DFT results

Calculations on cubic Au3Ac3As4 [I-43d, no. 220] with r2SCAN meta-GGA yield a mean linear thermal expansion coefficient at 300 K within the full quasi-harmonic approximation (r2SCAN) of 19.4 ×10⁻⁶ K⁻¹ and a r²SCAN fraction of the positive part of CTE(300 K) compensated by modes with γi < 0 of 0.00 %.

Calculations on tetragonal PtGe2O6 [P42/mnm, no. 136] with r2SCAN meta-GGA yield a mean linear thermal expansion coefficient at 300 K within the full quasi-harmonic approximation (r2SCAN) of 4.5 ×10⁻⁶ K⁻¹ and a r²SCAN fraction of the positive part of CTE(300 K) compensated by modes with γi < 0 of 2 %.